DFT results

Task: estimate the DFT (r2SCAN) result for magnesium nickel germanide (Mg2NiGe) (P63/mmc).
Answer: 450 nm reflectance 52 %, 550 nm reflectance 52 %, 633 nm reflectance 52 % and 650 nm reflectance 50 %